First-principles data

Task: estimate the LDA result for a two-dimensional (2D) nanosheet of As2O3 in C2 (3 ML).
Answer: mean electron effective mass 1.62 electron masses

Task: estimate the LDA result for CaCu3Si2Ge2O12 in C2/m (remark: doubtful).
Answer: mean electron effective mass 5.51 electron masses